First-principles data

| compound | symmetry | case | theory | result |
|---|---|---|---|---|
| KLi₃PbO₄ | #2 | (010) face, K termination above O | r2SCAN meta-GGA | outer atoms move out from slab middle (K) -0.06 Å |
| K₂MoOCl₅ | #62 | (100) face, half a layer of Cl termination above Cl | r2SCAN+rVV10 | outer atoms move out from slab middle (Cl) -0.16 Å |
| Ba₂Ni₂Cu | #166 | (0001) face, Ba termination above Ni | r2SCAN+rVV10 | outer atoms move out from slab middle (Ba) -0.04 Å |
| KScMo2O8 | P-3m1 | (10-10) surface, ending in O (out of MoO2) over MoO (out of MoO2) and 2 O | r2SCAN meta-GGA | outer atoms move out from slab middle (O) -0.12 Å |
| Ba₂VSe₄ | #11 | (10-1) face, Ba termination above Se | r2SCAN+rVV10 | outer atoms move out from slab middle (Ba) -0.19 Å |
| Rh₂TiAl | #139 | (112) face, Rh₂TiAl termination above Rh₂TiAl | r2SCAN meta-GGA | outer atoms move out from slab middle (Rh) -0.17 Å; outer atoms move out from slab middle (Ti) -0.05 Å; outer atoms move out from slab middle (Al) 0.08 Å |
| CuMg₂AlSe₄ | #121 | (001) face, half a layer of Mg termination above 2 Se | r2SCAN meta-GGA | outer atoms move out from slab middle (Mg) -2.13 Å |
| YCu4In | F-43m | (100) surface, ending in half a plane of Y over 2 Cu | r2SCAN meta-GGA | outer atoms move out from slab middle (Y) -0.23 Å |
| calcite-type VBO₃ | - | (01-18) face, O termination above VBO | r2SCAN+U | outer atoms move out from slab middle (O) 0.03 Å |
| K₂(OH)Br | #11 | (100) face, H termination above Br | r2SCAN meta-GGA | outer atoms move out from slab middle (H) 0.17 Å |
| Nb₅Ni₄P₄ | #87 | (001) face, Nb₅Ni₄P₄ termination above Nb₅Ni₄P₄ | r2SCAN meta-GGA | outer atoms move out from slab middle (Nb) -0.17 Å; outer atoms move out from slab middle (Ni) -0.12 Å; outer atoms move out from slab middle (P) 0.12 Å |
| (NH₄)₂PaF₇ | #14 | (10-1) face, F termination above F | r2SCAN+rVV10 | outer atoms move out from slab middle (F) -0.10 Å |
| ZnAs₂ | #14 | (100) face, ZnAs termination above 2 As | r2SCAN meta-GGA | outer atoms move out from slab middle (As) 0.16 Å; outer atoms move out from slab middle (Zn) -0.41 Å |
| LaPdIn | #189 | (10-10) face, La termination above Pd | r2SCAN meta-GGA | outer atoms move out from slab middle (La) -0.23 Å |
| Ag2W2O7 | P-1 | (100) surface, ending in O over O and O | r2SCAN meta-GGA | outer atoms move out from slab middle (O) -0.09 Å |
| Ag₂BeSnS₄ | #121 | (001) face, half a layer of Ag termination above 2 S | r2SCAN meta-GGA | outer atoms move out from slab middle (Ag) -0.97 Å |
| TmFe₂Si₂ | #139 | (103) face, Fe termination above Si | r2SCAN meta-GGA | outer atoms move out from slab middle (Fe) -0.37 Å |
| Sc₃MgRh₂ | #123 | (101) face, Rh termination above Sc | r2SCAN meta-GGA | outer atoms move out from slab middle (Rh) -0.48 Å |
| SrB₂S₄ | #14 | (001) face, Sr termination above BS | r2SCAN meta-GGA | outer atoms move out from slab middle (Sr) -0.55 Å |
| Mg₂NiO₃ | #12 | (131) face, Mg₂NiO₃ termination above Mg₂NiO₃ | r2SCAN+U | outer atoms move out from slab middle (O) 0.02 Å; outer atoms move out from slab middle (Mg) -0.02 Å; outer atoms move out from slab middle (Ni) -0.04 Å |
| B2 NiGa | #221 | (100) face, half a layer of Ni termination above Ga | r2SCAN meta-GGA | outer atoms move out from slab middle (Ni) -0.30 Å |
| 2H-AgNiO2 | P63/mmc | (10-11) surface, ending in half a plane of Ni over O | r2SCAN meta-GGA | outer atoms move out from slab middle (Ni) -0.40 Å |
| Fe₂MoAl | #225 | (111) face, half a layer of Al termination above Fe | r2SCAN meta-GGA | outer atoms move out from slab middle (Al) -0.15 Å |
| TlYbS₂ | #166 | (0001) face, half a layer of Tl termination above S | r2SCAN meta-GGA | outer atoms move out from slab middle (Tl) -0.38 Å |
| KGdPdO₃ | #12 | (20-1) face, O termination above K | r2SCAN meta-GGA | outer atoms move out from slab middle (O) -0.28 Å |
| Ti₂ZnB₂ | #65 | (110) face, half a layer of Zn termination above B | r2SCAN meta-GGA | outer atoms move out from slab middle (Zn) -0.03 Å |
| BaCu₂O₂ | #141 | (100) face, half a layer of Cu termination above BaCuO₂ | r2SCAN meta-GGA | outer atoms move out from slab middle (Cu) -1.01 Å |
| BaHf4S8 | R-3m | (0001) surface, ending in half a plane of Ba over 4 S | r2SCAN+rVV10 | outer atoms move out from slab middle (Ba) -0.37 Å |
| Ni₃P | #82 | (100) face, Ni termination above P | r2SCAN meta-GGA | outer atoms move out from slab middle (Ni) -0.18 Å |
| Hf₂Te | #12 | (100) face, Hf₂Te termination above Te | r2SCAN meta-GGA | outer atoms move out from slab middle (Te) 0.07 Å |
| Li₂CuW₂O₈ | #2 | (2-10) face, O (out of CuO₄) termination above Li (out of LiO₂), 2 O (out of LiO₂), W, CuO₃ (out of CuO₄) and W | r2SCAN meta-GGA | outer atoms move out from slab middle (O) -0.33 Å |
| Sr₄Hf₃O₁₀ | #139 | (100) face, Sr₄Hf₃O₁₀ termination above Sr₄Hf₃O₁₀ | r2SCAN meta-GGA | outer atoms move out from slab middle (Sr) -0.25 Å; outer atoms move out from slab middle (Hf) -0.09 Å |